Calculated properties

Calculations on the gas-phase reaction IrCl3 + NH3 → IrCl2(NH2) + HCl with PBE0-D3(BJ) yield an absolute wavenumber of the transition state's imaginary normal mode of 348 1/cm, a breaking N-H bond length in the transition state of 1.933 Å, a breaking Ir-Cl bond length in the transition state of 2.467 Å, an interatomic distance between chlorine and hydrogen in the transition state, for the bond that forms of 1.324 Å and an interatomic distance between iridium and nitrogen in the transition state, for the bond that forms of 1.942 Å.
Calculations on the gas-phase reaction SiBr4 + H2S → SiBr3(SH) + HBr with PBE0-D3(BJ) yield an absolute wavenumber of the transition state's imaginary normal mode of 344 1/cm, a breaking S-H bond length in the transition state of 1.472 Å, a breaking Si-Br bond length in the transition state of 2.715 Å, an interatomic distance between bromine and hydrogen in the transition state, for the bond that forms of 1.892 Å and an interatomic distance between silicon and sulfur in the transition state, for the bond that forms of 2.287 Å.
With PBE0-D3(BJ), we obtain for the gas-phase reaction As(NMe2)3 + H2O → As(NMe2)2(OH) + HNMe2 an absolute wavenumber of the transition state's imaginary normal mode of 206 1/cm, a breaking O-H bond length in the transition state of 1.479 Å, a breaking As-N bond length in the transition state of 2.057 Å, an interatomic distance between nitrogen and hydrogen in the transition state, for the bond that forms of 1.093 Å and an interatomic distance between arsenic and oxygen in the transition state, for the bond that forms of 2.325 Å.
With PBE0-D3(BJ), we obtain for the gas-phase reaction Mo(thd)3 + H2 → MoH(thd)2 + Hthd (thd: 2,2,6,6-tetramethyl-3,5-heptanedionato) an absolute wavenumber of the transition state's imaginary normal mode of 791 1/cm, a length of the cleaving H-H bond at the saddle point of 0.960 Å, a breaking Mo-O bond length in the transition state of 3.376 Å, an interatomic distance between oxygen and hydrogen in the transition state, for the bond that forms of 1.274 Å and an interatomic distance between molybdenum and hydrogen in the transition state, for the bond that forms of 1.837 Å.
With ωB97M-V, we obtain for the gas-phase reaction ZnI2 + H2O → ZnI(OH) + HI an absolute wavenumber of the transition state's imaginary normal mode of 371 1/cm, a breaking O-H bond length in the transition state of 1.607 Å, a breaking Zn-I bond length in the transition state of 2.955 Å, an interatomic distance between iodine and hydrogen in the transition state, for the bond that forms of 1.690 Å and an interatomic distance between zinc and oxygen in the transition state, for the bond that forms of 1.825 Å.
Calculations on the gas-phase reaction SnMe3(NHiPr) → SnMe3(NH2) + propene with PBE0-D3(BJ) yield an absolute wavenumber of the transition state's imaginary normal mode of 1020 1/cm, a breaking C-H bond length in the transition state of 1.722 Å, a breaking N-C bond length in the transition state of 1.556 Å and an interatomic distance between nitrogen and hydrogen in the transition state, for the bond that forms of 1.144 Å.
With ωB97M-V, we obtain for the gas-phase reaction Sc(acac)3 → Sc(acac)2(CH3) + CH3C(O)CHCO (acac: acetylacetonate) (remark: a bond opens before this saddle, over an unknown barrier) a modulus of the imaginary harmonic frequency of the transition structure of 159 1/cm, a C···C distance in the TS, breaking bond of 2.635 Å, a Sc-O bond length in the transition state (breaking bond) of 2.149 Å and a Sc-C separation at the saddle point for the nascent bond of 2.283 Å.
With PBE0-D3(BJ), we obtain for the gas-phase reaction AlMe2(O2CH) → AlHMe2 + CO2 an absolute wavenumber of the transition state's imaginary normal mode of 404 1/cm, a breaking C-H bond length in the transition state of 1.879 Å, a breaking Al-O bond length in the transition state of 2.053 Å and an interatomic distance between aluminum and hydrogen in the transition state, for the bond that forms of 1.658 Å.
With PBE0-D3(BJ), we obtain for the gas-phase reaction MoO2Br2 + NH3 → MoO2Br(NH2) + HBr an absolute wavenumber of the transition state's imaginary normal mode of 603 1/cm, a breaking N-H bond length in the transition state of 1.328 Å, a breaking Mo-Br bond length in the transition state of 3.617 Å, an interatomic distance between bromine and hydrogen in the transition state, for the bond that forms of 1.649 Å and an interatomic distance between molybdenum and nitrogen in the transition state, for the bond that forms of 2.036 Å.
With PBE0-D3(BJ), we obtain for the gas-phase reaction Al(tBu)Cl2 → AlHCl2 + Me2C=CH2 an absolute wavenumber of the transition state's imaginary normal mode of 786 1/cm, a breaking C-H bond length in the transition state of 1.664 Å, a breaking Al-C bond length in the transition state of 2.094 Å and an interatomic distance between aluminum and hydrogen in the transition state, for the bond that forms of 1.661 Å.
With PBE0-D3(BJ), we obtain for the gas-phase reaction W(OiPr)6 → WH(OiPr)5 + Me2CO an absolute wavenumber of the transition state's imaginary normal mode of 240 1/cm, a breaking C-H bond length in the transition state of 1.722 Å, a breaking W-O bond length in the transition state of 2.602 Å and an interatomic distance between tungsten and hydrogen in the transition state, for the bond that forms of 1.754 Å.
With PBE0-D3(BJ), we obtain for the gas-phase reaction GaH2(NEt2) → GaH3 + EtN=CHMe an absolute wavenumber of the transition state's imaginary normal mode of 672 1/cm, a breaking C-H bond length in the transition state of 1.699 Å, a breaking Ga-N bond length in the transition state of 2.060 Å and an interatomic distance between gallium and hydrogen in the transition state, for the bond that forms of 1.690 Å.
Calculations on the gas-phase reaction IrCp(CO)2 + NH3 → Ir(NH2)(CO)2 + CpH with PBE0-D3(BJ) yield an absolute wavenumber of the transition state's imaginary normal mode of 492 1/cm, a breaking N-H bond length in the transition state of 1.567 Å, a breaking Ir-C bond length in the transition state of 3.177 Å, an interatomic distance between carbon and hydrogen in the transition state, for the bond that forms of 1.211 Å and an interatomic distance between iridium and nitrogen in the transition state, for the bond that forms of 2.058 Å.
With ωB97M-V, we obtain for the gas-phase reaction In(OiPr) → InH + Me2CO an absolute wavenumber of the transition state's imaginary normal mode of 392 1/cm, a breaking C-H bond length in the transition state of 1.989 Å, a breaking In-O bond length in the transition state of 2.357 Å and an interatomic distance between indium and hydrogen in the transition state, for the bond that forms of 1.916 Å.
With PBE0-D3(BJ), we obtain for the gas-phase reaction Mo(NMe2)4 + H2O → Mo(NMe2)3(OH) + HNMe2 an absolute wavenumber of the transition state's imaginary normal mode of 924 1/cm, a breaking O-H bond length in the transition state of 1.221 Å, a breaking Mo-N bond length in the transition state of 2.120 Å, an interatomic distance between nitrogen and hydrogen in the transition state, for the bond that forms of 1.255 Å and an interatomic distance between molybdenum and oxygen in the transition state, for the bond that forms of 2.318 Å.
With PBE0-D3(BJ), we obtain for the gas-phase reaction HfCp2Me2 + H2O → HfCpMe2(OH) + CpH an absolute wavenumber of the transition state's imaginary normal mode of 1016 1/cm, a breaking O-H bond length in the transition state of 1.313 Å, a breaking Hf-C bond length in the transition state of 3.763 Å, an interatomic distance between carbon and hydrogen in the transition state, for the bond that forms of 1.329 Å and an interatomic distance between hafnium and oxygen in the transition state, for the bond that forms of 2.080 Å.
With PBE0-D3(BJ), we obtain for the gas-phase reaction Al(NEtMe)3 + H2O → Al(NEtMe)2(OH) + HNEtMe an absolute wavenumber of the transition state's imaginary normal mode of 227 1/cm, a breaking O-H bond length in the transition state of 1.057 Å, a breaking Al-N bond length in the transition state of 1.890 Å, an interatomic distance between nitrogen and hydrogen in the transition state, for the bond that forms of 1.606 Å and an interatomic distance between aluminum and oxygen in the transition state, for the bond that forms of 1.963 Å.
Calculations on the gas-phase reaction PH2(OEt) → PH + EtOH with PBE0-D3(BJ) yield an absolute wavenumber of the transition state's imaginary normal mode of 1420 1/cm, a breaking P-H bond length in the transition state of 1.618 Å, a breaking P-O bond length in the transition state of 1.910 Å and an interatomic distance between oxygen and hydrogen in the transition state, for the bond that forms of 1.180 Å.
With PBE0-D3(BJ), we obtain for the gas-phase reaction GaMe2Cl + H2O → GaMeCl(OH) + CH4 an absolute wavenumber of the transition state's imaginary normal mode of 1388 1/cm, a breaking O-H bond length in the transition state of 1.254 Å, a breaking Ga-C bond length in the transition state of 2.182 Å, an interatomic distance between carbon and hydrogen in the transition state, for the bond that forms of 1.409 Å and an interatomic distance between gallium and oxygen in the transition state, for the bond that forms of 1.956 Å.
With PBE0-D3(BJ), we obtain for the gas-phase reaction InH2(NiPr2) → InH2(NHiPr) + propene an absolute wavenumber of the transition state's imaginary normal mode of 1292 1/cm, a breaking C-H bond length in the transition state of 1.644 Å, a breaking N-C bond length in the transition state of 1.546 Å and an interatomic distance between nitrogen and hydrogen in the transition state, for the bond that forms of 1.177 Å.
With PBE0-D3(BJ), we obtain for the gas-phase reaction InH2Et → InH3 + C2H4 an absolute wavenumber of the transition state's imaginary normal mode of 889 1/cm, a breaking C-H bond length in the transition state of 1.684 Å, a breaking In-C bond length in the transition state of 2.378 Å and an interatomic distance between indium and hydrogen in the transition state, for the bond that forms of 1.858 Å.
With PBE0-D3(BJ), we obtain for the gas-phase reaction TaCl4(OEt) → TaCl4(OH) + C2H4 an absolute wavenumber of the transition state's imaginary normal mode of 707 1/cm, a breaking C-H bond length in the transition state of 1.209 Å, a breaking O-C bond length in the transition state of 2.315 Å and an interatomic distance between oxygen and hydrogen in the transition state, for the bond that forms of 1.763 Å.
With PBE0-D3(BJ), we obtain for the gas-phase reaction Al(N(CH3)2)2(MeCp) → AlH(N(CH3)2)2 + cyclo[C(CH2)CHCHCHCH] (remark: a bond opens before this saddle, over an unknown barrier) a modulus of the imaginary harmonic frequency of the transition structure of 591 1/cm, a C-H bond length in the transition state (breaking bond) of 1.759 Å, an Al-C bond length in the transition state (breaking bond) of 3.683 Å and an Al-H separation at the saddle point for the nascent bond of 1.668 Å.
With PBE0-D3(BJ), we obtain for the gas-phase reaction PH2(vinyl) → PH + C2H4 an absolute wavenumber of the transition state's imaginary normal mode of 1029 1/cm, a breaking P-H bond length in the transition state of 1.833 Å, a breaking P-C bond length in the transition state of 1.861 Å and an interatomic distance between carbon and hydrogen in the transition state, for the bond that forms of 1.177 Å.
With PBE0-D3(BJ), we obtain for the gas-phase reaction GeCl3(OtBu) → GeCl3(OH) + Me2C=CH2 an absolute wavenumber of the transition state's imaginary normal mode of 963 1/cm, a breaking C-H bond length in the transition state of 1.209 Å, a breaking O-C bond length in the transition state of 2.320 Å and an interatomic distance between oxygen and hydrogen in the transition state, for the bond that forms of 1.511 Å.
Calculations on the gas-phase reaction SiMe3(NEt2) + HF → SiMe2F(NEt2) + CH4 with PBE0-D3(BJ) yield an absolute wavenumber of the transition state's imaginary normal mode of 807 1/cm, a breaking F-H bond length in the transition state of 1.236 Å, a breaking Si-C bond length in the transition state of 2.205 Å, an interatomic distance between carbon and hydrogen in the transition state, for the bond that forms of 1.288 Å and an interatomic distance between silicon and fluorine in the transition state, for the bond that forms of 2.109 Å.
Calculations on the gas-phase reaction NbEt5 → NbHEt4 + C2H4 with ωB97M-V yield an absolute wavenumber of the transition state's imaginary normal mode of 96 1/cm, a breaking C-H bond length in the transition state of 2.037 Å, a breaking Nb-C bond length in the transition state of 2.580 Å and an interatomic distance between niobium and hydrogen in the transition state, for the bond that forms of 1.771 Å.
Calculations on the gas-phase reaction SiMeCl3 + HF → SiFCl3 + CH4 with PBE0-D3(BJ) yield an absolute wavenumber of the transition state's imaginary normal mode of 927 1/cm, a breaking F-H bond length in the transition state of 1.221 Å, a breaking Si-C bond length in the transition state of 2.078 Å, an interatomic distance between carbon and hydrogen in the transition state, for the bond that forms of 1.303 Å and an interatomic distance between silicon and fluorine in the transition state, for the bond that forms of 1.864 Å.
With PBE0-D3(BJ), we obtain for the gas-phase reaction In(OiPr)3 → In(OH)(OiPr)2 + propene an absolute wavenumber of the transition state's imaginary normal mode of 1639 1/cm, a breaking C-H bond length in the transition state of 1.473 Å, a breaking O-C bond length in the transition state of 1.791 Å and an interatomic distance between oxygen and hydrogen in the transition state, for the bond that forms of 1.175 Å.
With PBE0-D3(BJ), we obtain for the gas-phase reaction Al(iBu)3 + NH3 → Al(iBu)2(NH2) + isobutane an absolute wavenumber of the transition state's imaginary normal mode of 1428 1/cm, a breaking N-H bond length in the transition state of 1.314 Å, a breaking Al-C bond length in the transition state of 2.190 Å, an interatomic distance between carbon and hydrogen in the transition state, for the bond that forms of 1.443 Å and an interatomic distance between aluminum and nitrogen in the transition state, for the bond that forms of 1.930 Å.
Calculations on the gas-phase reaction Ta(OtBu)5 → Ta(OH)(OtBu)4 + Me2C=CH2 with ωB97M-V yield an absolute wavenumber of the transition state's imaginary normal mode of 236 1/cm, a breaking C-H bond length in the transition state of 1.144 Å, a breaking O-C bond length in the transition state of 2.856 Å and an interatomic distance between oxygen and hydrogen in the transition state, for the bond that forms of 1.754 Å.
Calculations on the gas-phase reaction Ti(NHtBu)(NMe2)3 → Ti(NH2)(NMe2)3 + Me2C=CH2 with PBE0-D3(BJ) yield an absolute wavenumber of the transition state's imaginary normal mode of 812 1/cm, a breaking C-H bond length in the transition state of 1.742 Å, a breaking N-C bond length in the transition state of 1.562 Å and an interatomic distance between nitrogen and hydrogen in the transition state, for the bond that forms of 1.126 Å.